Mo substituting for Sc at the Σ11 (113)[1-10] symmetric tilt grain boundary in L12 Al3Sc (substituting for Sc 2.6 Å from the boundary plane, one solute atom per 1.11 nm²) was studied in r²SCAN (remark: not checked against measurements), where its segregation energy from a substitutional site in bulk Al3Sc (negative if bound) equals -0.36 eV.